{"formula": "alpha-Al2O3", "sg": "R-3c", "case": "Ge on Al's site next to Si on Al's site, charge -1, spin 1/2, about C3 symmetry", "xc": "HSE06", "remark": "this charge is never the stable one", "sum of Al atomic spin populations [electrons]": 0.08, "sum of Ge atomic spin populations [electrons]": 0.56, "sum of O atomic spin populations [electrons]": 0.36, "sum of Si atomic spin populations [electrons]": 0.00}
{"formula": "aluminum nitride", "case": "substitutional osmium on the aluminum site (Os_Al), q = -2, S = 3/2, approximately C_3v symmetry", "xc": "HSE06", "sum of Al atomic spin populations [electrons]": 0.37, "sum of N atomic spin populations [electrons]": 0.65, "sum of Os atomic spin populations [electrons]": 1.98}
{"formula": "beta-gallium(III) oxide", "sg": "#12", "case": "substitutional aluminum on the gallium site paired with substitutional titanium on the gallium site (Al_Ga–Ti_Ga), defect charge 0, S = 1/2, Ga positions (6 × O, d_avg = 2.00 Å) and (6 × O, d_avg = 2.00 Å), ~C1 point symmetry", "xc": "DD-PBE0 on HSE06 geometries", "sum of Al atomic spin populations [electrons]": 0.00, "sum of Ga atomic spin populations [electrons]": 0.01, "sum of O atomic spin populations [electrons]": 0.08, "sum of Ti atomic spin populations [electrons]": 0.91}
{"formula": "monoclinic hafnia", "case": "substitutional aluminum on the hafnium site paired with substitutional tin on the hafnium site (Al_Hf–Sn_Hf), 0 charge state, S = 1/2, symmetry close to C1", "xc": "r2SCAN on HSE06 geometries", "remark": "a lower, rearranged state exists", "sum of Al atomic spin populations [electrons]": -0.01, "sum of Hf atomic spin populations [electrons]": -0.02, "sum of O atomic spin populations [electrons]": 1.03, "sum of Sn atomic spin populations [electrons]": -0.01}
{"formula": "monoclinic zirconium dioxide", "sg": "#14", "case": "substitutional aluminum on the zirconium site paired with substitutional tantalum on the zirconium site (Al_Zr–Ta_Zr), +1 charge state, S = 1/2, symmetry close to C1", "xc": "PBEsol on HSE06 geometries", "remark": "a lower, rearranged state exists", "sum of Al atomic spin populations [electrons]": -0.01, "sum of O atomic spin populations [electrons]": 1.04, "sum of Ta atomic spin populations [electrons]": 0.00, "sum of Zr atomic spin populations [electrons]": -0.04}
{"formula": "ordered Hf₀.₅Zr₀.₅O₂", "sg": "#7", "case": "substitutional aluminum on the hafnium site paired with hydrogen at an interstitial site (Al_Hf–Hᵢ), polar orthorhombic polymorph, (001) planes occupied alternately by hafnium and zirconium, defect with net charge -1, electron spin 1/2 and symmetry close to C1", "xc": "DD-PBE0 on HSE06 geometries", "remark": "this charge is never the stable one", "sum of Al atomic spin populations [electrons]": 0.00, "sum of H atomic spin populations [electrons]": 0.00, "sum of Hf atomic spin populations [electrons]": 0.11, "sum of O atomic spin populations [electrons]": 0.29, "sum of Zr atomic spin populations [electrons]": 0.59}
{"formula": "tetragonal hafnium silicate", "sg": "#141", "case": "substitutional aluminum on the silicon site paired with hydrogen at an interstitial site (Al_Si–Hᵢ), -1 charge state, S = 1/2, symmetry close to C1", "xc": "HSE06", "remark": "this charge is never the stable one", "sum of Al atomic spin populations [electrons]": 0.00, "sum of H atomic spin populations [electrons]": 0.60, "sum of Hf atomic spin populations [electrons]": 0.01, "sum of O atomic spin populations [electrons]": 0.38, "sum of Si atomic spin populations [electrons]": 0.00}